Simulation summary

When Zr2SnSiO8 (space group I-4m2) is calculated with MACE-MPA-0 (machine-learned potential), the elastic tensor component C44 is 48.22 GPa, the highest Γ-point phonon frequency of the simulation cell is 902.9 1/cm, the Poisson's ratio ν_H in the Hill approximation is 0.352, the longitudinal wave velocity of the polycrystalline aggregate is 7.418 km/s, the transverse sound velocity v_t of the polycrystalline aggregate is 3.541 km/s and the θ_D^el is 509.1 K.